Calculated properties

Ta3Ni5 (Cmmm) by DFT-PBEsol -> E_f -0.20 eV per atom